## trigonal InCdGaF6 in P312, point defect S_F, 1 out of 18
GGA-PBEsol results
remark: doubtful: the result may have an error that comes from the set-up or the analysis
largest spin moment on one atom: 0.221 μB

## orthorhombic CaV2O5 in Pmmn
r2SCAN+rVV10 results
remark: not the ground state
largest spin moment on one atom: 0.778 μB

## Ba2NiF6, (0001)-oriented slab, approximately 9 Å thick, indexed in the ordered unit cell, with Ca on the outermost Ba sites
rVV10 results
largest spin moment on one atom: 1.650 μB

## orthorhombic Sn2Ge3SiN8 in Imm2, point defect V_Sn^×, 28-site supercell
GGA-PBEsol results
remark: doubtful: the result may have an error that comes from the set-up or the analysis
largest spin moment on one atom: 0.215 μB

## rhombohedral RbGdSe2 in R-3m
HISS results
largest spin moment on one atom: 7.035 μB

## tetragonal Cs4RhO4 (100) surface in I4/m, 12.9 Å thick layer
HSE results
remark: not the ground state
largest spin moment on one atom: 1.545 μB

## monoclinic Ga2V2O7 in C2/m
r²SCAN results
largest spin moment on one atom: 0.824 μB

## orthorhombic Cu2MnZrS4 in Fmm2
r²SCAN results
largest spin moment on one atom: 4.185 μB

## orthorhombic V2TiMoS8 in Pmm2
HSE06+D3(BJ) results
largest spin moment on one atom: 1.038 μB

## trigonal TlCoBiCl6 (11-20) surface in P312, 10.0 Å thick layer
HSE results
largest spin moment on one atom: 2.720 μB

## trigonal Ba2SrV3O9 in P-3m1
HSE results
remark: doubtful
largest spin moment on one atom: 1.034 μB

## SrHI, point defect Se_I in a sheet, 1 out of 8
HSE results
remark: doubtful: two programs disagree under PBEsol
largest spin moment on one atom: 0.703 μB

## Rb2RhF6 in P-3m1
r²SCAN results
largest spin moment on one atom: 0.651 μB

## Y2O3, (001)-oriented slab, around 13 angstroms thick, outermost yttrium swapped out for gadolinium
v2-sregTM results
largest spin moment on one atom: 6.779 μB

## CdOsF6 in R-3
r²SCAN results
remark: doubtful: differences from other cells or methods may come from unequal k-meshes, smearings or other settings
largest spin moment on one atom: 1.203 μB

## Cs2LiFeCl6 in Fm-3m
HSE12s results
remark: not the ground state
largest spin moment on one atom: 4.229 μB